Simulation summary

Formula & Case & Method & Result \\
\hline
gas-phase WOF$_{4}$ + SiCl(CH$_{3}$)$_{3}$ ligand-exchange product complex before dissociation into WOClF$_{3}$ and SiF(CH$_{3}$)$_{3}$ & spin multiplicity 1 & ωB97X-D3(BJ) & d(W–F) for the bond broken by the reaction 2.36 Å; MBO(W–F) for the bond broken during the reaction 0.17; d(Si–Cl) for the bond broken by the reaction 4.14 Å; MBO(Si–Cl) for the bond broken during the reaction 0.00; W-Cl internuclear distance for the bond formed in going from reactants to products 2.29 Å; W-Cl Mayer bond order (bond formed by the reaction) 1.09 \\
transition structure for formation of WH$_{2}$F$_{4}$ and SiH$_{3}$F via gas-phase ligand exchange of WHF$_{5}$ with SiH$_{4}$ & via the spin-singlet route & ωB97X-D3(BJ) & breaking W–F bond length 2.06 Å; Mayer bond index of the breaking W···F bond 0.48; breaking Si–H bond length 1.72 Å; Mayer bond index of the breaking Si···H bond 0.38; W-H distance (forming bond) 1.78 Å; Mayer's bond order for the nascent tungsten-hydrogen bond 0.52 \\